Simulation summary

We ran PBEsol on HSE06 geometries on a complex of a Ta dopant on a Hf site and a Si dopant on a Hf site in HfZrO4 (HZO) (space group Pc, no. 7) (polar orthorhombic phase, Hf and Zr in alternate (001) planes, charge 0, spin 1/2, about C1 symmetry, nucleus: Ta with 7 O at 1.95 to 2.39 Å, part of the defect and with the most spin) (remark: transition-metal guests' couplings missed their lab check; this charge is never the stable one; much of the isotropic part may be the PAW potential's error; the PAW potential made test molecules' isotropic parts too large; the orbital term is left out, and may be large; the isotropic part lacks core polarization) and found that its isotropic ¹⁸¹Ta hyperfine coupling a is -242 MHz.

When C on O's site next to Ta on Hf's site in monoclinic HfO2 (space group P21/c) (charge +2, spin 1/2, on the O site with 3 Hf at a mean 2.08 Å, about C1 symmetry, nucleus: Ta with 6 O at 1.98 to 2.19 Å and 1 C at 2.05 Å, part of the defect, 2.05 Å from the atom with the most spin) is calculated with HSE06 (remark: transition-metal guests' couplings missed their lab check; much of the isotropic part may be the PAW potential's error; the PAW potential made test molecules' isotropic parts too large; the orbital term is left out, and may be large; the isotropic part lacks core polarization; in a test radical the isotropic part was over 25% off the all-electron value), the isotropic ¹⁸¹Ta hyperfine coupling a is -4.58 MHz.